Cu₃Mo [No. 221]
functional: hybrid DFT (HSE06)
remark: not the ground state
magnetic moment: 0.7 μB per atom

GdGaO3 [C2/m]
functional: mBEEF
magnetic moment: 1.4 μB per atom

SnCo₂Mn [No. 225], uniaxial strain ε = +3% along [110]
functional: OFR2
magnetic moment: 1.3 μB per atom
measured: unstrained SnCo2Mn (Fm-3m): saturation moment per atom 1.27 μB

CrCuO₂ [No. 63], external pressure of 4.5 GPa
functional: AM05+U
magnetic moment: 0.0 μB per atom

ScSbFe2O6 [R3]
functional: DFT-PBEsol
remark: not the ground state
magnetic moment: 0.8 μB per atom

Cu2CrO2 [P-3m1]
functional: DFT-PBEsol
remark: not the ground state
magnetic moment: 0.5 μB per atom

Au₁₀WMo [No. 12]
functional: PBEsol+SOC
magnetic moment: 0.1 μB per atom

Co₅Ta [No. 65]
functional: DFT-PBEsol
magnetic moment: 0.8 μB per atom

MnCo [No. 221]
functional: DFT (r2SCAN)
magnetic moment: 2.0 μB per atom

VMnInH₆ [No. 149]
functional: hybrid DFT (HSE06)
remark: doubtful
magnetic moment: 0.1 μB per atom

Ba2LaRuO6 [R-3], -1.5% biaxial strain in the (0001) plane
functional: DFT (LDA)
remark: not the ground state
magnetic moment: 0.3 μB per atom

RuPdF₆ [No. 148]
functional: PBEsol+SOC
remark: doubtful: a missing or small moment may come from starting with too little spin, or none
magnetic moment: 0.2 μB per atom

NiNaO₂ [No. 14]
functional: HSE12s
magnetic moment: 0.2 μB per atom

CuZn₂Fe [No. 123]
functional: r²SCAN+rVV10
magnetic moment: 0.7 μB per atom

GaMn₂Cr [No. 225], ε_biax = +2.4% in the (001) plane
functional: DFT-PBEsol
remark: doubtful
magnetic moment: 0.3 μB per atom

Co₃Ni₂Pt [No. 123]
functional: r²SCAN+rVV10
magnetic moment: 1.3 μB per atom

DyHBr2 [P63/mmc]
functional: DFT (LDA)
magnetic moment: 1.2 μB per atom

Ru₃MnV₂ [No. 123]
functional: AM05
remark: not the ground state
magnetic moment: 0.7 μB per atom

rhombohedral NiF₃ [No. 167]
functional: DFT-PBEsol
magnetic moment: 0.2 μB per atom

Pd₃V [No. 69]
functional: HSE03
magnetic moment: 0.6 μB per atom

AlCoIrTi [No. 216], in the unit cell of HfIrCoAl
functional: DFT (r2SCAN)
magnetic moment: 0.2 μB per atom

ZnMnGe [No. 139]
functional: AM05
magnetic moment: 0.7 μB per atom

Cu₂ZnMg₂O₅ [No. 44], in the unit cell of Mg₂ZnCd₂O₅
functional: hybrid DFT (HSE06)
magnetic moment: 0.2 μB per atom

NbTi₃N₄ [No. 25]
functional: DFT-PBEsol
magnetic moment: 0.1 μB per atom

Al₂Ru₅ [No. 166]
functional: DFT (LDA)
magnetic moment: 0.2 μB per atom

rhombohedral V₂O₃, +2.4% axial strain along [0001] at fixed cross-section
functional: r²SCAN+rVV10
magnetic moment: 0.8 μB per atom

MoSrF₆ [No. 12], ε_biax = +0.75% in the (100) plane
functional: hybrid DFT (HSE06)
magnetic moment: 0.2 μB per atom

PdCeSb [No. 194]
functional: PBEsol+SOC
magnetic moment: 0.3 μB per atom
measured: PdCeSb (hexagonal): saturation moment per atom 0.4 μB (4.2 K, magnetization isotherm)

antiperovskite InCo₃N
functional: hybrid DFT (HSE06)
magnetic moment: 0.6 μB per atom

CrMgF₆ [No. 148]
functional: MS-PBEl
magnetic moment: 0.2 μB per atom

ZnMnCl₂ [No. 12]
functional: DFT (r2SCAN)
magnetic moment: 0.0 μB per atom

MnTe [Cmc21], +0.8% uniaxial strain along [100]
functional: DFT (LDA)
magnetic moment: 0.0 μB per atom